Computed values

We ran r²SCAN0 on InAlSe3 in C2/m, #12 (at 1.5 GPa) and found that its calculated band gap is 2.44 eV.
We ran PBEsol on AgNiSn in P4_2/mmc, #131 and found that its calculated band gap is 0.00 eV.
We ran HSE06 on Zr2Sn in I4/mmm, #139 (on the lattice of Ta2Sn) and found that its calculated band gap is 0.00 eV.
When Ru2ZnAl3 in Cmmm is calculated with r2SCAN, the calculated band gap is 0.00 eV.
We ran r2SCAN on Mg3ZnSe4 in R-3m (at 7.5 GPa) and found that its calculated band gap is 1.49 eV.
We ran HSE06 on MoPt in Pmma, #51 (+0.5% uniaxial strain along [001]) and found that its calculated band gap is 0.00 eV.
We ran MS-PBEl on Zr2Au in C2/m and found that its calculated band gap is 0.00 eV.
We ran vdW-DF-cx on Mo2CrMn3 in R-3m, #166 (+1% biaxial strain in the (0001) plane) and found that its calculated band gap is 0.00 eV.
We ran GW (G₀W₀@PBEsol) on CdHgZn2Te4 in P-42m, #111 and found that its calculated band gap is 1.04 eV.
We ran HISS+SOC on ordered Sn0.25Si0.75 in Cm, #8 and found that its calculated band gap is 0.76 eV.
When Pt3Cu5 in R-3m, #166 is calculated with r2SCAN, the calculated band gap is 0.00 eV.
When Be3PbS3Se in P3m1 is calculated with B3LYP, the calculated band gap is 1.19 eV.
We ran r2SCAN on Mg2RuGa3 in R-3m, #166 (-3% biaxial strain in the (0001) plane) and found that its calculated band gap is 0.00 eV.
When silver lanthanum double molybdate in I-4, #82 (at 20 GPa) is calculated with HSE06, the calculated band gap is 3.18 eV.
When SrScZn2Ga2 in P-3m1, #164 is calculated with r2SCAN, the calculated band gap is 0.00 eV.
We ran PBEsol+SOC on hcp iridium (+3.6% biaxial strain in the (11-20) plane) and found that its calculated band gap is 0.00 eV. Measurements on unstrained Ir (fcc, Fm-3m) find a band gap of 0 eV (a metal, no gap).
We ran PBEsol on InGa2AsSb2 in P3m1 (-4.5% biaxial strain in the (10-10) plane, other dimensions held) and found that its calculated band gap is 0.00 eV.
We ran r²SCAN+SOC on TaAl4 in R-3m, #166 and found that its calculated band gap is 0.00 eV.
When cubic perovskite MgTlF3 (at 4 GPa) is calculated with LDA, the calculated band gap is 3.80 eV.
We ran HSE06 on CdSe in P6222 and found that its calculated band gap is 0.81 eV. As measured, CdSe (phase not stated) has a band gap of 1.7 eV (bulk macrocrystals).
We ran PBEsol on CaTi2O4-type magnesium aluminum oxide (+2.25% uniaxial strain along [100]) and found that its calculated band gap is 4.90 eV.
We ran r²SCANh on Ag2In2S3Se in C2 and found that its calculated band gap is 1.34 eV.
We ran DD-r²SCANH on caesium auride in P-6m2, #187 and found that its calculated band gap is 3.59 eV. Experiment gives CsAu (CsCl type, Pm-3m) an optical gap of 2.6 eV (298 K).
When Sr2Ir2GaSi in P4mm (on the lattice of Sr2Ir2GaGe) is calculated with MS2, the calculated band gap is 0.00 eV.
We ran rSCAN on HfZr2C3 in P3m1 (+1.6% biaxial strain in the (0001) plane) and found that its calculated band gap is 0.60 eV.
When AuLiCu2 in P4/mmm, #123 is calculated with LAK, the calculated band gap is 0.00 eV.
We ran r2SCAN on VNbMoP3 in R3 (+1.6% biaxial strain in the (0001) plane) and found that its calculated band gap is 0.00 eV.
We ran LDA on Ba2SbO6 in Fm-3m, #225 and found that its calculated band gap is 0.00 eV.
When TlYS2 in R3m, #160 is calculated with DD-RSH-CAM, the calculated band gap is 2.24 eV.
When SrSe3 in Pc, #7 is calculated with r²SCANh+SOC, the calculated band gap is 1.34 eV.
When TiIrRhPt in Pmmm (-1.5% uniaxial strain along [100]) is calculated with WC+SOC, the calculated band gap is 0.00 eV.
We ran rVV10 on Mn8SeTe7 in P3m1 (remark: not the ground state) and found that its calculated band gap is 0.00 eV.